Relaxed structures from a DFT study of the gas-phase ligand exchange Sn(CH3)Cl3 + Al(CH3)3 → Sn(CH3)2Cl2 + Al(CH3)2Cl

They can include metastable forms and fragments. Learned potentials proposed many of the starting structures.

The products' complex (1 Al, 4 C, 3 Cl, 12 H and 1 Sn atoms, singlet), relaxed in ωB97X-D3(BJ):
21
pbc="F F F"
Sn -1.789 -0.177 0.821
C -1.348 -0.621 2.824
H -1.087 -1.683 2.919
H -0.485 -0.013 3.124
H -2.222 -0.373 3.441
Cl 0.932 -1.364 0.538
Cl -0.396 1.694 0.136
Cl -3.739 1.12 0.992
Al 1.501 0.448 -0.583
C 1.205 0.213 -2.492
H 1.199 1.179 -3.024
H 0.248 -0.291 -2.709
H 2.003 -0.403 -2.942
C -2.182 -1.326 -0.89
H -1.476 -2.161 -0.968
H -3.219 -1.686 -0.829
H -2.082 -0.667 -1.763
C 2.998 1.384 0.227
H 3.946 0.848 0.047
H 2.878 1.48 1.318
H 3.116 2.4 -0.188

The reactants' complex (1 Al, 4 C, 3 Cl, 12 H and 1 Sn atoms, singlet), relaxed in ωB97X-D3(BJ):
21
pbc="F F F"
Sn -0.703 2.399 -0.176
C -0.337 1.672 -2.108
H 0.267 0.759 -2.042
H -1.302 1.455 -2.585
H 0.199 2.454 -2.662
Cl 0.023 4.571 0.028
Cl -2.872 2.422 0.544
Cl 0.526 1.364 1.529
Al 0.36 -1.04 0.665
C 0.719 -1.913 2.38
H 1.707 -1.638 2.787
H -0.038 -1.669 3.145
H 0.719 -3.012 2.267
C 1.775 -0.991 -0.71
H 1.417 -1.328 -1.699
H 2.61 -1.656 -0.429
H 2.218 0.011 -0.849
C -1.518 -0.937 0.068
H -1.818 -1.971 -0.187
H -2.203 -0.608 0.867
H -1.749 -0.345 -0.834
